r2SCAN-D4//ωB97X-D3(BJ) run on gas-phase dissociative electron attachment e⁻ + GaH3(OMe2) → GaH2(OMe2) + H⁻ (remark: not checked against measurements) finished: thermochemical onset at 0 K = 2.74 eV
PBE0-D3(BJ)//ωB97X-D3(BJ) run on gas-phase ion-pair formation e⁻ + TaCl3(OtBu) → TaCl2(OtBu)⁺ + Cl⁻ + e⁻ (remark: not checked against measurements) finished: thermochemical onset at 0 K = 7.41 eV
CCSD(T)//ωB97X-D3(BJ) run on gas-phase ion-pair formation e⁻ + SnMe3(NH2) → SnMe2(NH2)⁺ + CH3⁻ + e⁻ (remark: not checked against measurements) finished: thermochemical onset at 0 K = 9.05 eV
PBE0-D3(BJ)//ωB97X-D3(BJ) run on the gas-phase dissociative electron attachment e⁻ + AlH2(OiPr) → AlH(OiPr) + H⁻ (remark: not checked against measurements) finished: thermochemical onset at 0 K = 2.79 eV
ωB97M-V//ωB97X-D3(BJ) run on PI2 + I⁺ + 2e⁻ channel in the electron ionization of gas-phase PI3 (remark: not checked against measurements) finished: thermochemical onset at 0 K = 12.13 eV
ωB97M-V//ωB97X-D3(BJ) run on the gas-phase dissociative electron attachment e⁻ + MoCp(OMe) → MoCp⁻ + OCH3 (remark: not checked against measurements) finished: thermochemical onset at 0 K = 3.90 eV
B2GP-PLYP-D3(BJ)//ωB97X-D3(BJ) run on gas-phase ion-pair formation e⁻ + Ta(OMe)4 → Ta(OMe)3⁺ + OCH3⁻ + e⁻ (remark: not checked against measurements) finished: thermochemical onset at 0 K = 7.99 eV
B2GP-PLYP-D3(BJ)//ωB97X-D3(BJ) run on the gas-phase ion-pair formation e⁻ + BH(NEt2) → BH⁻ + NEt2⁺ (rearranged) + e⁻ (remark: not checked against measurements) finished: thermochemical onset at 0 K = 9.62 eV